First-principles data

| Compound | Symmetry | System | Functional | Remark | Surface energy per unit area [J m⁻²] |
|---|---|---|---|---|---|
| In2Cs8O7 | P2_1/c | (110) surface | DFT-r2SCAN | may be polar | 0.35 |
| tetragonal double perovskite GaSr2SbO6 | - | (110) surface | DFT-r2SCAN | - | 1.39 |
| tellurantimony (Sb2Te3) | - | (0001) surface | r2SCAN+D4 | - | 0.13 |
| Ho2CaTe2Se2 | P2/m | (001) surface | r2SCAN+rVV10 | - | 0.60 |
| Nb4Ra5O15 | P-3m1 | (0001) surface | DFT-r2SCAN | - | 0.55 |
| GdMoO5 | P21/c | (102) surface | DFT-r2SCAN | perhaps lowered by a distortion | 0.54 |
| YCoC6N6 | P6_3/mmc | (11-20) surface, without spin polarization | DFT (LDA) | - | 0.79 |
| Ga3SbTe3 | Cm | (11-3) surface | r2SCAN+rVV10 | - | 0.54 |
| KCu4Se2 | R-3m | (11-23) surface | DFT-r2SCAN | - | 0.26 |
| Hf6Zr3N | Cmc21 | (130) surface | r2SCAN+rVV10 | - | 2.10 |
| Pd15MnSe32 | P-1 | (1-11) surface | DFT-r2SCAN | - | 0.57 |
| hexagonal GaNiMn | P6_3/mmc | (10-13) surface | DFT-r2SCAN | - | 1.61 |
| ScRu2 | P63/mmc | (10-12) surface | r2SCAN+rVV10 | - | 2.55 |
| LiSr3Zr4As8O32 | P1 | (3-21) surface | DFT-r2SCAN | perhaps lowered by a distortion | 0.60 |
| WTi2O6 | P-31m | (13-2) surface | r2SCAN+U+rVV10 | - | 1.41 |
| Sc4Sb3Se | R-3m | (01-18) surface | r2SCAN+rVV10 | - | 0.68 |
| Ho3AlN | Pm-3m | (110) surface | DFT-r2SCAN | - | 1.54 |
| PtNi4La | F-43m | (100) surface | DFT-r2SCAN | - | 1.38 |
| Al7Ti3 | C2/m | (30-1) surface | DFT-r2SCAN | - | 1.77 |
| BiOS | I4/mmm | (101) surface | r2SCAN+rVV10 | - | 0.61 |
| BeGeSb2 | I-42d | (116) surface | r2SCAN+rVV10 | - | 0.87 |
| In8CuY2 | P4/mmm | (113) surface | DFT-r2SCAN | - | 0.63 |
| CsBa3Ga5Se10Cl2 | P1 | (10-1) surface | r2SCAN+rVV10 | - | 0.47 |
| InAu5K3 | Imma | (101) surface | DFT-r2SCAN | - | 0.44 |